Calculations on cubic Eu3HgO (Pm-3m) with DFT (r2SCAN) yield a density of 8.91 g/cm3, an energy above the convex hull of competing phases of 18 meV atom⁻¹, a cohesive energy (E_coh) of 3.42 eV/atom and a density of states at the Fermi energy of 1.24 per eV per atom.
Calculations on rhombohedral LiMgH3 (R3c) with DFT (r2SCAN) yield a density of 1.22 g/cm3, an energy above the convex hull of competing phases of 9 meV atom⁻¹ and a cohesive energy (E_coh) of 2.40 eV/atom.
With DFT (r2SCAN), we obtain for KAlH4 (Pnma) a density of 1.28 g/cm3, an energy above the convex hull of competing phases of -40 meV atom⁻¹ and a cohesive energy (E_coh) of 2.57 eV/atom. Experimentally, it has a density of 1.24 g/cm³.
Calculations on orthorhombic HfP2 (hafnium diphosphide) (Pnma) with DFT (r2SCAN) yield a density of 8.11 g/cm3, an energy above the convex hull of competing phases of 6 meV atom⁻¹, a cohesive energy (E_coh) of 5.39 eV/atom and a density of states at the Fermi energy of 0.11 per eV per atom. As measured, it has a density of 8.165 g/cm³ (X-ray).
Calculations on monoclinic Mn6Fe7 (C2/m) with DFT (r2SCAN) yield a density of 7.32 g/cm3, an energy above the convex hull of competing phases of 100 meV atom⁻¹, a cohesive energy (E_coh) of 3.90 eV/atom and a density of states at the Fermi energy of 0.72 per eV per atom.
With DFT (r2SCAN), we obtain for Ba2Nb2TeO10 (Pbca) a density of 5.49 g/cm3, an energy above the convex hull of competing phases of -34 meV atom⁻¹ and a cohesive energy (E_coh) of 5.86 eV/atom.
With DFT (r2SCAN), we obtain for scheelite-type calcium molybdenum oxide (ISPIN = 1) a density of 4.27 g/cm3 and a cohesive energy (E_coh) of 5.93 eV/atom. In experiments on CaMoO4 (I41/a), the density is 4.255 g/cm³ (single crystal, 298 K).
Calculations on rhombohedral W3Mn20C6 (R-3m) with DFT (r2SCAN) yield a density of 9.15 g/cm3, an energy above the convex hull of competing phases of 167 meV atom⁻¹, a cohesive energy (E_coh) of 4.54 eV/atom and a density of states at the Fermi energy of 0.61 per eV per atom.
Calculations on cubic ScNi4Au (F-43m) with DFT (r2SCAN) yield a density of 10.23 g/cm3, an energy above the convex hull of competing phases of -18 meV atom⁻¹, a cohesive energy (E_coh) of 4.72 eV/atom and a density of states at the Fermi energy of 0.85 per eV per atom.
With DFT (r2SCAN), we obtain for La3MnFeSe7 (P63) a density of 5.79 g/cm3, an energy above the convex hull of competing phases of -1 meV atom⁻¹ and a cohesive energy (E_coh) of 4.83 eV/atom.
With DFT (r2SCAN), we obtain for RbInTe (Cmcm) a density of 4.57 g/cm3, an energy above the convex hull of competing phases of 7 meV atom⁻¹ and a cohesive energy (E_coh) of 2.65 eV/atom.
With DFT (r2SCAN), we obtain for trigonal ZnRu2O6 (P321) a density of 6.58 g/cm3, an energy above the convex hull of competing phases of 45 meV atom⁻¹, a cohesive energy (E_coh) of 4.61 eV/atom and a density of states at the Fermi energy of 0.10 per eV per atom.
Calculations on orthorhombic Ca3Ag4Al5Si2 (Immm) with DFT (r2SCAN) yield a density of 4.48 g/cm3, a cohesive energy (E_coh) of 3.42 eV/atom and a density of states at the Fermi energy of 0.311 per eV per atom.
Calculations on tetragonal Cr3P (I-4) with DFT (r2SCAN) yield a density of 6.01 g/cm3, an energy above the convex hull of competing phases of 49 meV atom⁻¹, a cohesive energy (E_coh) of 3.72 eV/atom and a density of states at the Fermi energy of 0.24 per eV per atom. Experimentally, Cr3P (I-4) has a density of 6.501 g/cm³ (X-ray).
With r²SCAN+rVV10, we obtain for zincblende cadmium monosulfide a density of 4.79 g/cm3, an energy above the convex hull of competing phases of -393 meV atom⁻¹ and a cohesive energy (E_coh) of 2.99 eV/atom. When it is measured, the density is 4.82 g/cm³ (cubic). When CdS (phase not stated) is measured, the cohesive energy is 132 kcal/mol (four-coordinate structure).
Calculations on monoclinic Mg8PdPt2 (C2/m) with DFT (r2SCAN) yield a density of 5.63 g/cm3, an energy above the convex hull of competing phases of 37 meV atom⁻¹, a cohesive energy (E_coh) of 3.21 eV/atom and a density of states at the Fermi energy of 0.34 per eV per atom.